Computed values

DFT (r2SCAN) run on ordered Sr0.5Ca1.5Ge (space group Pmc21, no. 26), (110) face, 12.8 Å thick finished: conduction band minimum below the vacuum level = 2.0 eV
hybrid DFT (HSE06) run on ordered HgSe0.5Te0.5 (space group R3m, no. 160), point defect Se_i^×, vs. pure elements, 32 atoms/cell (remark: doubtful: it includes the strain energy of another functional's geometry) finished: E_form = 1.3 eV
rev-vdW-DF2 run on rhodium palladium germanide (RhPd3Ge4) (space group Pm, no. 6), point defect V_Ge^× (site 2 of 4), supercell size: 32 atoms finished: DOS within ~0.4 eV of EF = 0.356 states/eV per atom
DFT (r2SCAN) run on Y-Ir-Rh compound Y2IrRh (space group P4/mmm, no. 123), point defect Pt_Rh, sublattice concentration 1/8 finished: ΔE_sub = -0.8 eV
DFT (r2SCAN) run on Re3SnS4Te4 (space group R3m, no. 160), point defect Sn_Te^× (next to 2 Re and 1 Sn), vs. pure elements, 24 atoms/cell finished: E_form = 0.9 eV
DFT (PBEsol) run on sodium silver chloride (NaAg2Cl3) (space group I4/mmm, no. 139), (110) face, 11.0 Å thick finished: conduction band minimum below the vacuum level = 3.8 eV
hybrid DFT (HSE06) run on Co-Cu compound CoCu3 (space group C2/m, no. 12) finished: DOS within ~0.2 eV of EF = 0.275 states/eV per atom, spin polarization ratio near the Fermi energy = -25.33 %, maximum site-projected spin moment = 2.179 μB
DFT (r2SCAN) run on ordered In0.875Ga0.125P (space group Fmm2, no. 42), point defect Sn_In (site 1 of 3), sublattice concentration 1/14 (remark: doubtful: the k-mesh, or the interpolation on it, may be too coarse) finished: ⟨d⟩ from the doped site to its 4 NNs = 2.581 Å
hybrid DFT (HSE06) run on Nb5Si3 (space group P63/mcm), V substituting for Si, 1 in 12 finished: ΔE_sub = 2.4 eV
hybrid DFT (HSE06) run on Mg-Sc-Au compound MgSc2Au2 (space group P4/mbm, no. 127), (100) face, 11.5 Å thick finished: theoretical band gap Eg = 0.0 eV
DFT (LDA) run on Cd4Hg2SeSTe4 (space group C222, no. 21) finished: Hill shear modulus = 13.57 GPa, Hill-averaged Young's modulus = 37.55 GPa, Γ-point frequency of the computational cell's topmost phonon branch = 266.4 cm^-1, polycrystalline Poisson's ratio ν (Hill average) = 0.383, polycrystalline longitudinal sound velocity = 3.289 km/s, S-wave velocity of the polycrystalline material = 1.431 km/s
PBEsol+SOC run on Sc-Ir-Co-In compound ScIrCoIn (space group F-43m, no. 216), point defect Sc_In^×, vs. pure elements, 32 atoms/cell finished: E_form = -1.0 eV